DFT results

N dangling bond back-bonded to two Si with H added, near the interface of Si3N4 with the polar faces of Al0.25Ga0.75N, 5.3 Å into the a-Si3N4 layer from interface 1 with the (0001) metal face of Al0.25Ga0.75N | DFT-HSE06 (remark: one site in one model; a lower structure may be missing; the defect moves or rebonds away from this site; not checked against measurements) | binding energy (positive if bound) relative to interstitial H 5.7 Å into the amorphous Si3N4 (Fermi level at the CBM of Al0.25Ga0.75N) -0.38 eV